Computed values

Sn₂Cd₂AsP₃ [C2] / r²SCAN+rVV10 / theoretical electronic band gap: 0.6 eV
chalcopyrite AgGaSe2 [I-42d] / r²SCAN+rVV10 / ρ: 5.69 g cm⁻³ / cohesive energy: 3.42 eV atom⁻¹; vs observed: density = 5.7 g/cm³ (chalcopyrite, 298 K), cohesive energy = 3.651 eV per atom (mass spectrometry)
InNi₄ [I4/m], (2 3 1) face / r2SCAN meta-GGA / work function: 4.5 eV
Cd₂HgTe₂Se [Cm] / HSE06 hybrid DFT / theoretical direct band gap: 0.88 eV / theoretical band gap with SOC: 0.66 eV